We ran RPBE//r2SCAN+rVV10 on the etch step (*O)SiF3 + PF5(g) → *OPF4 + SiF4(g) (PF5 breaking the last Si-O back bond; once the site has reacted with 1 HF) on α-quartz SiO2(0001) with 9.7 geminal silanols per nm² (1.44 nm² cell) (remark: r2SCAN+rVV10 missed its lab check on barriers; includes a rearrangement after desorption; the saddle covers only part of the step) and found that its overall E_a (max. rise from any state to a later one, incl. desorption) is 4.88 eV.
We ran HSE06-D3(BJ)//r2SCAN+rVV10 on the reaction Ge2H6(g) + Cl* → GeH3* + GeH3Cl(g) (exchange with a surface group; the two bonds swap partners) at a surface Si atom on chlorine-passivated silicon (001) surface with 2×1 periodicity (surface cell area 2.36 nm²) (remark: not checked against measurements; includes a rearrangement after desorption) and found that its effective energy barrier including the desorption step (largest climb from any state to any later state) is 2.37 eV.
We ran r2SCAN+rVV10 on rescaled rev-vdW-DF2 geometries on diffusion of N toward the bulk at the stepped Mo(321) surface (1.8 N atoms/nm², from the lowest-energy site within 2.15 Å below the surface to the lowest-energy site at a depth of 2.15–4.3 Å) and found that its ZPE-uncorrected overall barrier is 1.40 eV.